Calculated properties

Calculations on a Si atom (bonded to 1 H at 1.49 Å and 3 Si at 2.27 to 2.33 Å; 1.2 Å into the Si from the interface) in a stack of SiO2 on Si(001) (model 2) with PBEsol ΔSCF on HSE06 geometries (remark: atoms' shifts narrowly missed their lab check; one small model of the interface; the frozen core made Si's shifts 12% too large in test molecules) yield a ΔBE(Si 2p) vs. the mean in the Si interior of -0.05 eV, an initial-state Si 2p CLS (vs. Si interior average) of -0.42 eV and a total minus initial-state Si 2p core-level shift (both relative to the mean line inside the Si) of 0.37 eV.

With PBEsol ΔSCF on r2SCAN geometries, we obtain for the S_Si-Ga_Si associate in diamond cubic silicon (Fd3̄m, cubic) (charge +1, atom: Si with 3 Si at 2.35 to 2.37 Å and 1 S at 2.36 Å, 2.4 Å from the defect) (remark: such values missed their lab check; one k-point can split like atoms by about 0.3 eV; the frozen core may make Si's shifts 10 to 20% too large; less sure, as charge may have moved towards the hole) a Si 2p binding energy shift with respect to the pristine bulk of 1.15 eV.

With r2SCAN ΔSCF on HSE06 geometries, we obtain for a Si atom (bonded to 4 O at 1.61 to 1.64 Å; 2.8 Å from the defect's centre; 5.1 Å into the amorphous SiO2 from the interface) at an O vacancy (charge +2; 4.0 Å into the amorphous SiO2 from the interface) in a stack of SiO₂ on (112̄0) 4H-SiC (remark: atoms' shifts narrowly missed their lab check; one small model of the interface; the frozen core made Si's shifts 12% too large in test molecules) a XPS binding-energy shift of Si 2p from the same atom's defect-free value of 1.26 eV.

With HSE06 ΔSCF on r2SCAN geometries, we obtain for P on Si's site next to interstitial C in 4H-SiC (P63mc) (4H polytype, charge -1, on the Si site with 4 C at 1.89 to 1.90 Å, atom: Si with 5 C at 1.84 to 2.08 Å, 2.1 Å from the defect) (remark: such values missed their lab check; the frozen core may make Si's shifts 10 to 20% too large) a ΔEB(Si 2p) relative to the same site in the perfect lattice of -0.66 eV and a Si 2p XPS chemical shift vs. the mean of all silicon sites in the defect-free crystal of -0.65 eV.